compound  space group  functional  remark  result
SeZr<sub>2</sub>  P6<sub>3</sub>/mmc, No. 194  r²SCAN+SOC  -  density of states within about 0.2 eV of the Fermi energy 0.510 states/eV per atom
CdMgO<sub>4</sub>Zn<sub>2</sub>  R3m, No. 160  PET-MAD-S 1.6 (machine-learned potential)  without LO-TO splitting  highest optical phonon frequency at Γ 620 cm-1
ordered AlI<sub>0.5</sub>Br<sub>0.5</sub>  C2/m, No. 12  rVV10  -  atomic volume 35.8 Å³/atom
SbAlO2S  P4mm  LAK  -  theoretical minimum direct energy gap 3.262 eV